Computed values

| Formula | System | Functional | Result | observed |
|---|---|---|---|---|
| fluorite-type CoSi₂ | - | PBEsol | cell parameter a 5.313 Å; ρ_calc 5.098 g cm⁻³; average nearest-neighbor distance ⟨d_NN⟩ 2.301 Å | a = 5.37 Å (CaF2 type), density 4.9 g/cm³ (cubic, 298 K) |
| hexagonal InN | under 10 GPa | PBEsol | cell parameter a 3.460 Å; c lattice constant 5.576 Å; ρ_calc 7.402 g cm⁻³; average nearest-neighbor distance ⟨d_NN⟩ 2.107 Å; d_min(In–first shell) 2.107 Å; maximum first-shell bond length around indium 2.116 Å | InN (P63mc) at ambient pressure: density 6.9 g/cm³; InN (hexagonal, P63mc): a = 3.548 Å (unstrained) |